With r²SCAN+D3(BJ), we obtain for a freestanding sheet of stage-2 lithiated graphite (LiC12) (1L) a ⟨d_NN⟩ of 1.496 Å, a thickness between the outermost atoms of 3.704 Å and an a-axis lattice constant of 4.280 Å.
Calculations on Ta5Fe (space group P4/mmm) with r²SCAN+rVV10 yield a density of states N(E) averaged over approximately E_F ± 0.2 eV of 0.842 states/eV per atom, a spin polarization around the Fermi energy of 6.57 % and a largest local spin magnetic moment μ_spin of 1.668 μB.
Calculations on In replacing Mo in ZrMoS2Te2 (space group P3m1) (site fraction 1/4) with rVV10 yield a density of states N(E) averaged over approximately E_F ± 0.4 eV of 0.605 states/eV per atom.
With r²SCAN+rVV10, we obtain for Mn substituting for Ti in Ti2In5 (space group P4/mbm) (1 in 8) (remark: doubtful: the cells may be in different spin or electronic states, so their differences needn't come from the stated change) a density of states N(E) averaged over approximately E_F ± 0.4 eV of 0.485 states/eV per atom and a total magnetic moment per cell of 0.226 μB.
With HSE06, we obtain for Zn replacing Ge (6-fold site) in post-titanite CaGe2O5 (site fraction 1/8) a computed maximum bandgap in the neighbourhood of the Fermi energy of 2.748 eV, a computed HOMO-LUMO gap of 0.526 eV, a total magnetic moment per cell of 2 μB and a largest local spin magnetic moment μ_spin of 0.477 μB.
Calculations on Zr substituting for Y in YGaF6 (space group Fm-3m) (1 in 8) with optB88-vdW yield a total magnetic moment per cell of 0.979 μB and a largest local spin magnetic moment μ_spin of 0.720 μB.
With HSE06, we obtain for a Na3LaCl6(11-20) slab (space group R-3) (3.5 Å thin film) a computed lowest direct band-gap energy E_dir of 5.662 eV.
Calculations on ω-WB2 with HSE06 yield a density of states N(E) averaged over approximately E_F ± 0.4 eV of 0.224 states/eV per atom.
Calculations on a neutral Se vacancy (site 5 of 8) in ordered Sn0.125Ge0.875Se (space group Pm) (vs. pure elements, 32 atoms/cell) with r²SCAN+rVV10 yield an E_f of 2.24 eV.
With HSE06, we obtain for KMoPO5Cl (space group P4/nmm) a magnetic moment per atom of 0.11 μ_B/atom.
With PBEsol, we obtain for Co3Cu (space group R-3m) a magnetic moment per atom of 1.19 μ_B/atom.
With HSE06, we obtain for a Ta4FeRh(101) slab (space group P4/mcc) (5.9 Å thin film) a work function Φ of 4.28 eV.
Calculations on a MnCo4Al5(110) slab (space group P4/mmm) (6.0 Å thin film) with HISS (remark: doubtful: it includes the strain energy of another functional's geometry) yield a specific surface energy of 1.55 J m-2.
Calculations on IrCuIn4 (space group Fmmm) with HSE06 yield a density of states N(E) averaged over approximately E_F ± 0.4 eV of 0.415 states/eV per atom.
With PET-OMAD-S (machine-learned potential), we obtain for a neutral Ti vacancy in Ti2V11 (space group R-3m) (52-atom cell, V-rich) an E_f of 3.44 eV.
Calculations on ordered KNa1.5Li0.5NiO2 (space group C222) with PBEsol yield a magnetic moment per atom of 0.17 μ_B/atom.
With HSE06, we obtain for NbSiC2 (space group Pmn2_1) a density of states N(E) averaged over approximately E_F ± 0.2 eV of 0.318 states/eV per atom.
With HISS, we obtain for Zr substituting for Sc in MgSc2Co (space group P4/mmm) (1 in 16) a total magnetic moment per cell of 9.133 μB and a largest local spin magnetic moment μ_spin of 1.758 μB.
Calculations on an ordered LaP0.8As0.2(100) slab (space group Immm) (8.5 Å thin film) with r2SCAN yield an electron affinity χ of 3.01 eV.
With PBEsol, we obtain for a neutral Cu vacancy (site 3 of 3) in Ca2Cu4GaSi3 (space group P-4m2) (vs. pure elements, 30 atoms/cell) (remark: doubtful) an E_f of 0.99 eV.
Calculations on an ordered Ta0.5Nb0.5W3(100) slab (space group Imm2) (7.9 Å thin film) with PBEsol yield a work function Φ of 4.25 eV.
With r2SCAN, we obtain for Se replacing Ir in IrO2 (space group Pa-3) (site fraction 1/16) an a-axis lattice constant of 4.889 Å, a mean distance between the dopant and its 6 nearest neighbours of 2.042 Å and a change in cell volume per atom of 0.530 %.
Calculations on Al replacing Si in D88 Ti5Si3 (site fraction 1/18) with HSE06 yield a density of states N(E) averaged over approximately E_F ± 0.4 eV of 0.418 states/eV per atom.
Calculations on Ga replacing Sn (site 1 of 3) in Ba2AgIn3Sn4 (space group C222) (site fraction 1/12) with r2SCAN (remark: doubtful: it includes the strain energy of another functional's geometry) yield an energy of substitution of -0.23 eV.
Calculations on an Ag2PdSnF8(110) slab (space group P-1) (7.5 Å thin film) with HSEsol yield an ionization energy of 8.01 eV.
Calculations on Ga replacing Al in BaLaAl2Ge2 (space group P-3m1) (site fraction 1/8) with HSE06 (remark: doubtful: it includes the strain energy of another functional's geometry) yield an energy of substitution of -0.18 eV.
With vdW-DF-cx, we obtain for a Ca2Pd2Cu(100) slab (space group Fdd2) (9.6 Å thin film) (remark: doubtful: it includes the strain energy of another functional's geometry) a specific surface energy of 1.35 J m-2.
Calculations on MnAl2 (space group Fddd) with r2SCAN yield a density of states N(E) averaged over approximately E_F ± 0.2 eV of 0.616 states/eV per atom, a spin polarization around the Fermi energy of -46.19 % and a largest local spin magnetic moment μ_spin of 2.745 μB.
Calculations on Ag6Mo2O7F3Cl (space group P3m1) with DD-r²SCANH yield a computed maximum bandgap in the neighbourhood of the Fermi energy of 3.873 eV and a computed HOMO-LUMO gap of 3.873 eV.
With LDA, we obtain for the (100) surface of Y2Sb (space group P4/nmm) (6.6 Å film) a work function Φ of 3.42 eV.
With PBEsol, we obtain for Mn2Ni10Al3Ga (space group Amm2) a magnetic moment per atom of 0.50 μ_B/atom.
Calculations on a (100) film of SrScIn (about 7 Å thick (on the ordered crystal's own axes), with Sn for the outermost In) with HSEsol yield a computed band gap E_g of 0.00 eV.